Simulation summary

formula & space group & case & method & remark & result \\
\hline
BiPrTe2Cl2 & P4mm & under uniaxial strain of +1% in the [110] direction, other dimensions fixed & PBE+D3(BJ) & doubtful: the cells may be in different spin or electronic states, so their differences needn't come from the stated change & energy difference ΔE with respect to the unstrained lattice -19.75 meV atom⁻¹; axial stress under uniaxial loading (tensile positive) 1.020 GPa \\
Al10AgCuNb2Ta2 & I4/mmm & +3% biaxial strain in (001), no Poisson relaxation & PET-MAD-S 1.6 (machine-learned potential) & - & energy difference ΔE with respect to the unstrained lattice 28.18 meV atom⁻¹; mean in-plane stress (negative in compression) 9.014 GPa \\
ordered Ti0.5Zr0.5S2 & P3m1 & +1.5% strain applied along the [11-20] axis & PBE+D3(BJ) & - & energy difference ΔE with respect to the unstrained lattice 1.709 meV atom⁻¹; axial stress under uniaxial loading (tensile positive) 1.891 GPa \\
Ti2Sc2O7 & C2/m & +1.5% biaxial strain in (010), no Poisson relaxation & r2SCAN meta-GGA & - & energy difference ΔE with respect to the unstrained lattice 5.971 meV atom⁻¹; mean in-plane stress (negative in compression) 5.153 GPa \\
wurtzite cadmium telluride & - & -0.8% biaxial strain parallel to (0001) & WC & - & energy difference ΔE with respect to the unstrained lattice 1.042 meV atom⁻¹; mean in-plane stress (negative in compression) -0.573 GPa \\
Sr2AsF & P4/mmm & -3% biaxial strain parallel to (001) & DFT-LDA & - & energy difference ΔE with respect to the unstrained lattice 24.24 meV atom⁻¹; mean in-plane stress (negative in compression) -5.587 GPa \\
Sn4PbTe5 & I4/mmm & +2% biaxial strain parallel to (100) & r2SCAN meta-GGA & - & energy difference ΔE with respect to the unstrained lattice 6.854 meV atom⁻¹; mean in-plane stress (negative in compression) 1.622 GPa \\
ordered GaTe0.5Se0.5 & P63mc & -1.5% biaxial strain parallel to (0001) & DFT-LDA & - & energy difference ΔE with respect to the unstrained lattice 4.188 meV atom⁻¹; mean in-plane stress (negative in compression) -1.692 GPa \\
HgZnS2 & P63mc & +1.6% uniaxial strain along [11-20] & MACE-MPA-0+D3(BJ) (machine-learned potential) & - & energy difference ΔE with respect to the unstrained lattice 0.958 meV atom⁻¹; axial stress under uniaxial loading (tensile positive) 0.846 GPa \\
WO3 & Pm-3m & +1.6% biaxial strain in the (110) plane & r2SCAN meta-GGA & - & energy difference ΔE with respect to the unstrained lattice 9.534 meV atom⁻¹; mean in-plane stress (negative in compression) 7.052 GPa \\
Cd2SSe & P-4m2 & -1% uniaxial strain along [100] & PBEsol+D3 & - & energy difference ΔE with respect to the unstrained lattice 0.376 meV atom⁻¹; axial stress under uniaxial loading (tensile positive) -0.465 GPa \\
Mo2W2Ta & C2/m & +0.8% biaxial strain parallel to (001) & PET-OMat-S (machine-learned potential) & - & energy difference ΔE with respect to the unstrained lattice 2.365 meV atom⁻¹; mean in-plane stress (negative in compression) 2.927 GPa \\